Compound	Space group	System	Functional	Mean atomic volume [A^3/atom]
CsSn4Bi3	P4/mmm	-	HSE06	37.5
Hf2V2C3N	Pmmm	-	PET-OMAD-S (machine-learned potential)	10.5
TaPt5	Cmmm	-	r²SCAN-L	15.9
In4BAs5	R3m	-	HSE06	25.6
PbSnSSe	P21/m	-	r2SCAN	27.5
C5N4	R3c	P = 1.5 GPa	PBEsol+D3(BJ)	12.1
Zn3S2Se	I-4m2	biaxial ε_∥ = -1%, (100) plane	BLYP+D3(BJ)	20.7
GaAl2B2N5	Cm	-	r2SCAN	8.6
Al7PSb6	I-4m2	-	LDA	27.4
Lu2Ti2O7	C2/m	+3% [001] uniaxial strain	r²SCAN+SOC	14.3
Ta3Ru4Cu	Pmmm	+4.5% [001] uniaxial strain	MACE-MPA-0 (machine-learned potential)	15.4
Sc2SiS	R-3m	-	BEEF-vdW	19.3